{"compound": "bare Ru(0001)", "system": "surface Ru atom (bonded to 9 Ru, and to I of the adsorbate; level with the adsorbate-free surface's top heavy atom; one of 8 alike) beside intact adsorbed TiI4, coverage 0.99 per nm²", "method": "RPBE ΔSCF on r2SCAN+rVV10 geometries", "remark": "its lab check passed, but had no case like this; partly dissociated, with a bond stretched by over 18%; at best metastable, as a reacted form is lower", "Ru 3d5/2 binding energy (referenced to the Fermi level, calibrated to one measured line) [eV]": 279.66, "ruthenium 3d5/2 core-electron binding energy shift (ΔCEBE) from the same level in the substrate [eV]": -0.34}